Crystal & Symmetry & Case & Functional & Remark & Enthalpy of formation [eV atom⁻¹] \\
\hline
BaMoCl6 & No. 148 & - & LDA & doubtful: it includes the strain energy of another functional's geometry & -1.65 \\
K2VCl3F & No. 71 & spin-polarized, FM & PBEsol & - & -1.90 \\
WTi2Ge3 & No. 38 & - & r²SCAN & - & -0.18 \\
Sr4P2ClI & No. 166 & - & PBEsol & - & -1.61 \\
Au2SnSb & No. 227 & - & r²SCAN & - & -0.07 \\
V5Ge & P-62m & - & r²SCAN+rVV10 & - & -0.01 \\
Cu2GeAs2 & I-42d & - & PET-OMAD-S (machine-learned potential) & - & 0.16 \\
Au2SnBi & No. 8 & - & PBEsol & - & -0.14 \\